compound	system	functional	remark	result
bare m-HfO₂(-111) surface	etch step CCl4(g) → CCl3 (near the surface, with no covalent bond to it) + Cl (on 1 Hf), where the CCl3 is held as a cation (CCl4 breaking its C-Cl bond), 1.31 nm² cell	transition-state theory on rev-vdW-DF2//r²SCAN+rVV10	not checked against measurements; the saddle may be that of another motion	log10 of the rate of crossing the barrier in s⁻¹ (from the gas at 1 Torr, per free site, 25 °C) -4.5; log10 of the rate of crossing the barrier in s⁻¹ (from the gas at 1 Torr, per free site, 250 °C) -1.9; log10 of the rate of crossing the barrier in s⁻¹ (from the gas at 1 Torr, per free site, 600 °C) -0.3; log10 of the rate constant of crossing the barrier in s⁻¹ (from the adsorbed state, 25 °C) -3.2; log10 of the rate constant of crossing the barrier in s⁻¹ (from the adsorbed state, 250 °C) 3.7; log10 of the rate constant of crossing the barrier in s⁻¹ (from the adsorbed state, 600 °C) 7.3
Si(111) with one H on each top Si atom	etch step (*Si)2SiF2 + HF(g) + HF(g) → (*Si)SiF3 + *SiH + HF(g) (HF breaking the Si-Si back bond, with a second HF as the proton's relay; once the site has reacted with 1 HF), 1.15 nm² cell	HSE06-D3(BJ)//r²SCAN+rVV10	not checked against measurements	co-adsorption energy of both molecules before reaction (negative if bound) -0.66 eV; reaction energy (from the separated reactants to the separated products) -1.03 eV; reaction energy (from the separated reactants to the adsorbed products, before desorption) -1.24 eV; desorption energy of the gaseous product 0.21 eV
180° domain wall on (010) in ferroelectric orthorhombic Pca2_1 Hf₀.₅Zr₀.₅O₂ with Al substituted for Hf at the wall	with the tetragonal pattern kept and the polar layers in register, cations ordered in planes that alternate along c, charge -1, defect at (0, 0, 0) of the non-polar parent's cell, one defect per 53 Å² of wall	LDA on r²SCAN+rVV10 geometries	not checked against measurements; uncorrected for its images' field, which can attract the wall	size of its energy difference between the two domains 0.000 eV
amorphous ternary oxide containing gallium and zinc in a mole ratio of 1 to 1	13 non-hydroxyl O atoms (those within 4 Å of the defect) at interstitial H (charge +1; as a hydroxyl; nearest metals Ga at 2.2 Å, Zn at 2.4 Å, Zn at 2.5 Å, Zn at 2.6 Å and Ga at 2.7 Å)	DFT (r2SCAN)	not checked against measurements; a learned potential made the glass; without the cell's charged background, about 0.2 eV higher per unit of positive charge	mean initial-state O 1s binding-energy shift (relative to the same atoms without the defect) 0.12 eV
amorphous In-Ga oxide (In:Ga = 3:1)	In atom (with a share of the trapped electrons; neighbours O at 2.10, 2.14 and 2.19 Å; nearest metal Ga at 2.64 Å; 2.02 Å from the defect) at an O vacancy (charge 0; the missing O was bonded to 1 In and 2 Ga; nearest metals Ga at 2.0 Å, In at 2.0 Å, Ga at 2.7 Å, Ga at 3.2 Å and In at 3.5 Å)	DFT (r2SCAN)	not checked against measurements; a learned potential made the glass; with the core hole its sign may differ	initial-state In 1s binding-energy shift (relative to its element's mean in the defect-free film) 0.03 eV; initial-state In 1s binding-energy shift (relative to the same atom without the defect) 0.28 eV
clean (111) facet of Cu	reaction [C5H7N2]* + Ru(tmm)(CO)3 → [C5H7N2]Ru(tmm)(CO)2* + CO (Ru(tmm)(CO)3 = tricarbonyl(trimethylenemethane)ruthenium) at a full inhibitor layer of 1,3-dimethylimidazol-2-ylidene (bound by IMe → C5H7N2* + ½ H2; 3.4 per nm²), 1.48 nm² cell, gas at 10 Pa	transition-state theory on r²SCAN+rVV10	not checked against measurements; from a constrained structure, not a true saddle; the final products' energy is unknown; with estimated vibrations	log10 of the net rate per site in s⁻¹, ignoring competing reactions (150 °C) -43.1; log10 of the net rate per site in s⁻¹, ignoring competing reactions (250 °C) -35.0; log10 of the net rate per site in s⁻¹, ignoring competing reactions (350 °C) -29.4
gas-phase reaction HfI4 + Si(NH2)(OSiH3)3 → Hf(NH2)I3 + SiI(OSiH3)3	second reactant: a molecular model of an amino group on oxide; surface modeled: silicon oxynitride	ωB97M-V//ωB97X-D3(BJ)	not checked against measurements; the saddle lies below the separated products; another of the model's groups binds in the highest saddle, which may lie too low	activation enthalpy at 298 K (from separated reactants, singlet path) 10.8 kJ/mol
gaseous Mo(NMe2)4	name: tetrakis(dimethylamido)molybdenum	ωB97M-V//ωB97X-D3(BJ)	not checked against measurements; the ion is at best metastable	adiabatic electron affinity -0.09 eV
BPSG with an atomic ratio B:P:Si = 3:2:14 (modeled as Si₂₈B₆P₄O₇₅)	reaction Si-O + NH3 → Si-NH2 + H-O of one molecule with one Si-O bond, at one 1.63 Å bond picked for a low transition state, with the attacked Si bonded to 4 O, and the leaving O to 1 P and 1 Si at an angle of 151° to the bond	rev-vdW-DF2 on r²SCAN+rVV10 geometries	not checked against measurements; the glass is a bond-switching model	energy of the molecule beside the bond before it reacts (relative to the free gas and the empty glass) -0.52 eV
amorphous In-Ga-Zn oxide (In:Ga:Zn = 2:1:1)	O atom (bonded to 2 In and 2 Ga; 3.49 Å from the defect) at interstitial H (charge +1; as a hydroxyl; nearest metals In at 2.7 Å, In at 2.7 Å, In at 2.8 Å, In at 3.2 Å and Ga at 3.4 Å)	HSE06 on r²SCAN geometries	such values missed their lab check; a learned potential made the glass	quadrupole coupling C_Q of ¹⁷O 3.40 MHz
cyclo[CCHCHCHCH] adsorbed on Si-terminated CoSi2(111) precovered with 2.0 Co(Cp) per nm²	1.49 nm² cell	optB88-vdW//rev-vdW-DF2	the same calculation in rev-vdW-DF2 missed its lab check on clean surfaces; the clean surface's cell may differ in width	change in adsorption energy from the clean surface (positive if weaker) 0.01 eV
In-Ga-Zn oxide (amorphous, 1:1:2 metal atomic ratio)	O atom (bonded to 1 Ga and 2 Zn at 1.85 to 2.03 Å), defect-free, quenched sample 2	LAK on r²SCAN geometries	such values missed their lab check; a learned potential made the glass	quadrupole coupling C_Q of ¹⁷O -3.13 MHz